Computed values

Sc3B5As4P4 in #6 by DFT (r2SCAN) (remark: doubtful: it includes the strain energy of another functional's geometry) => mixing enthalpy with respect to Pm Sc3B5As8 and Pm Sc3B5P8 -5.738 meV atom⁻¹